DFT results

We ran r2SCAN meta-GGA on tetragonal ordered CaMgGe0.5Si0.5 (P4mm, #99) (remark: without LO-TO splitting) and found that its highest optical phonon frequency at Γ is 311 cm-1.